Computed values

ScMgB4 [Pmmm] was studied in r²SCAN, where its cell volume per atom equals 9.8 Å3/atom.